First-principles data

the reaction Ti(N(CH3)2)2Cl* + AlH(CH3)2Cl* → Ti(N(CH3)2)2(CH3)Cl* + AlH(CH3)Cl* on Al-terminated γ-TiAl(110) / harmonic transition-state theory on optB88-vdW//rev-vdW-DF2 (remark: the same calculation in rev-vdW-DF2 missed its lab check on barriers; a lower path, on which other bonds change too, may exist; the barrier may be far too high, as the path may not begin at the reactant's lowest pose) / log10 of the backward rate constant in s⁻¹ (300 °C, per site at unit coverages) 1.5
loss of one Br atom from adsorbed SiBr<sub>4</sub> to the W(110) surface, leaving SiBr<sub>3</sub>* and Br* / harmonic transition-state theory on RPBE//rev-vdW-DF2 (remark: it probably has a faster way to split; no saddle, as the path falls straight to the products; a reactant or product has no intact minimum; further bonds break past the saddle) / log10 of the backward rate constant in s⁻¹ (300 °C, per site at unit coverages) 6.3
the reaction SiClCH3* → CH3* + SiCl* on Si-terminated tetragonal MoSi2(112) / harmonic transition-state theory on rev-vdW-DF2 (remark: this method missed its lab check on barriers; the surface itself rearranges) / log10 of the backward rate constant in s⁻¹ (300 °C, per site at unit coverages) 0.6
the reaction Al(dmap)I2* → Al(dmap)I* + I* on Al/Ni-terminated NiAl(110), dmap: 1-dimethylamino-2-propoxide / harmonic transition-state theory on r²SCAN+rVV10//rev-vdW-DF2 (remark: the same calculation in rev-vdW-DF2 missed its lab check on barriers; the barrier may be far too high, as the path may not begin at the reactant's lowest pose; the path may not begin at the reactant's pose; no saddle was found on the path) / log10 of the backward rate constant in s⁻¹ (300 °C, per site at unit coverages) -0.7 / log10 of the reaction probability per collision from the gas (300 °C) 0.0
loss of one F atom from adsorbed Zn(C<sub>2</sub>H<sub>5</sub>)F to the Mo(110) surface, leaving Zn(C<sub>2</sub>H<sub>5</sub>)* and F* / harmonic transition-state theory on rev-vdW-DF2 (remark: this method missed its lab check on barriers; no saddle, as the path falls straight to the products) / log10 of the backward rate constant in s⁻¹ (300 °C, per site at unit coverages) 8.5 / log10 of the reaction probability per collision from the gas (300 °C) 0.0
*CH<sub>2</sub>CNCH<sub>2</sub> → *CH<sub>2</sub>NCCH + *H on the Ni/Si-terminated NiSi(111) facet / harmonic transition-state theory on r²SCAN+rVV10//rev-vdW-DF2 (remark: the same calculation in rev-vdW-DF2 missed its lab check on barriers) / log10 of the backward rate constant in s⁻¹ (300 °C, per site at unit coverages) 3.5
reaction NH* + O* → OH* + N* on Si-terminated MnP-type RhSi(011) (axes b < a < c) / harmonic transition-state theory on optB88-vdW//rev-vdW-DF2 (remark: the same calculation in rev-vdW-DF2 missed its lab check on barriers) / log10 of the backward rate constant in s⁻¹ (300 °C, per site at unit coverages) 8.5
reaction TiCpCl* → TiCl* + (Cp)* on Si-terminated C49-TiSi2(021) (axes a < c < b) / harmonic transition-state theory on optB88-vdW//rev-vdW-DF2 (remark: the same calculation in rev-vdW-DF2 missed its lab check on barriers; the barrier may be far too high, as the path may not begin at the reactant's lowest pose; DFT didn't follow the whole path) / log10 of the backward rate constant in s⁻¹ (300 °C, per site at unit coverages) 9.4